Computed values

When Al2C3V5 (space group R-3m) is calculated with HISS, the calculated bandgap is 0.00 eV.
We ran DFT-r2SCAN on AlRh2Ta (space group P4/mmm) (-3% [110] uniaxial strain, lateral dimensions fixed) and found that its electronic DOS in a window of about ±0.2 eV centered on the Fermi energy is 0.453 states/eV per atom, its avg. Fermi velocity vF is 6.533 10⁵ m/s, its total energy per atom referenced to zero strain is 15.15 meV per atom and its uniaxial stress (tension positive) is -11.67 GPa.
When CFe2NiZn (space group P4/mmm) is calculated with DFT-PBEsol, the net magnetization is 0.54 Bohr magnetons per atom.
We ran DFT-r2SCAN on ordered Ba3Mo0.5W1.5O9 (space group R3) and found that its formation enthalpy is -2.91 eV atom⁻¹.
We ran DFT-r2SCAN on In2Al4N3As3 (space group Cm) and found that its electronic DOS in a window of about ±0.4 eV centered on the Fermi energy is 0.056 states/eV per atom.
When C2PbSiTi4 (space group P-6m2) is calculated with DFT-HSE06, the formation enthalpy is -0.79 eV atom⁻¹.
When Ni7Ti (space group P-6m2) is calculated with EAM (force field), the lowest zone-centre optic mode frequency (negative when imaginary) is 125.2 1/cm.
We ran DFT-PBEsol on PbHfO3 (space group I4/m) and found that its energy difference ΔE with respect to the P4mm phase is 73.55 meV per atom.
When MgO2 (space group Pa-3) is calculated with DFT-HSE06 (remark: doubtful), the direction-averaged hole mass mh (harmonic mean) is 3.614 mₑ.
When Ag2CaSn2Y (space group P-3m1) is calculated with DFT-HSE06, the lowest zone-centre optic mode frequency (negative when imaginary) is -50.55 1/cm.
When F2OV (space group Imm2) (spiral order, spins rotating in 90° steps) is calculated with HSE06+D3(BJ), the net magnetization is 0.00 Bohr magnetons per atom.
We ran DFT-PBEsol on Al5Co2NiPt2 (space group Amm2) (+2.4% [010] uniaxial strain) (remark: doubtful) and found that its maximum local spin moment is 0.189 μ_B.
We ran PBE0 on Si4H8N2S2 (space group C2/c) and found that its calculated bandgap is 5.02 eV.
We ran DFT-r2SCAN on O8Sr3Ta2 (space group R-3m) (-1% [1-100] uniaxial strain) (remark: doubtful: the cells may differ in a second way, such as a distortion that only some of them made, so their differences needn't come from the stated change) and found that its conduction-band effective mass is 0.44 mₑ.
We ran DFT-PBEsol on C4ScZr (space group P6/mmm) and found that its lowest zone-centre optic mode frequency (negative when imaginary) is -165.6 1/cm.
We ran DFT-PBEsol on ordered Cd0.75Hg0.25Te (space group Pm-3m) and found that its cell volume per atom is 27.0 Å3/atom.
We ran DFT-HSE06 on Ni2SeTeY7 (space group Imm2) (+0.5% [001] uniaxial strain) (remark: doubtful: the average over energy may be far from the value at the Fermi level itself, and can even change the other way) and found that its electronic DOS in a window of about ±0.4 eV centered on the Fermi energy is 0.640 states/eV per atom.
When YO3 (space group Cmcm) is calculated with MACE-MPA-0 (machine-learned potential), the formation enthalpy is -2.24 eV atom⁻¹.
We ran rev-vdW-DF2 on A7 P (space group R-3m) (-3% biaxial strain in the (0001) plane) and found that its optical reflectance for 589 nm light is 57.91 %, its refractive index at 589 nm is 4.547, its k at 589 nm is 3.528, its refractive index at 193 nm is 1.064 and its k at 193 nm is 3.094. In experiments on unstrained P (yellow, I-43m), the refractive index is 2.1168.
When Ba2BiCa2SbSe (space group I4mm) is calculated with HSE12, the calculated bandgap is 1.17 eV.
We ran SCAN on MgSe2Te4Zn5 (space group P3m1) (remark: doubtful: it includes the strain energy of another functional's geometry) and found that its formation enthalpy is -0.62 eV atom⁻¹.
When TaRuPd4 (space group F-43m) is calculated with PBEsol+SOC, the electronic DOS in a window of about ±0.2 eV centered on the Fermi energy is 0.908 states/eV per atom, the maximum local spin moment is 0.735 μ_B and the maximum magnitude of the site-projected orbital moment is 0.033 μ_B.
We ran PET-OMat-S (machine-learned potential) on MgZn3Se3Te (space group Amm2) and found that its cell volume per atom is 25.9 Å3/atom.
We ran DFT-r2SCAN on Li6UO6 (space group R-3m) (+2% uniaxial strain along [1-100]) and found that its total energy per atom referenced to zero strain is 1.504 meV per atom and its uniaxial stress (tension positive) is 2.161 GPa.